First-principles data

At the HSE06 level, Ag2 S3 Si1 (P2₁/c) shows a calculated band gap of 2.57 eV. At the SevenNet-0 (machine-learned potential) level, B2 Cr1 V1 (P-1) shows a bulk modulus of 287 GPa. At the r2SCAN-L level, Ca1 In1 Sn1 (P6₃/mmc) (at 0.5 GPa) (remark: doubtful) shows a density of states within about 0.2 eV of the Fermi level of 0.335 states/eV per atom. At the r2SCAN+D3(BJ) level, P (Pa-3) shows a density of 1.470 g/cm³, a mean distance to the nearest neighbour of 1.891 Å, a lattice constant a of 6.542 Å and a mean distance from the P site to its first shell of neighbours of 1.891 Å. In the lab, P (phase not stated) shows a density of 1.82 g/cm³ (300 K).